We ran optB88-vdW on TaWS3Se (#156) and found that its cell volume per atom is 19.7 Å^3/atom.
We ran PET-OMAD-S (machine-learned potential) on Nb3Zr2CN4 (#71) (remark: without LO-TO splitting) and found that its highest Γ-point phonon frequency is 646 cm^-1.
When Ta2MoCo9 (R-3m) (+0.8% uniaxial strain along [0001]) is calculated with EAM (force field), the strain energy is 0.603 meV per atom and the uniaxial normal stress (compression negative) is 2.001 GPa.
We ran GGA-PBEsol on VCuOTe (#129) (+1% (001) biaxial strain, out-of-plane dimension fixed) and found that its average nearest-neighbor distance is 2.317 Å, its shortest Te nearest-neighbour distance is 2.653 Å and its longest Te bond length in the first coordination shell is 2.653 Å.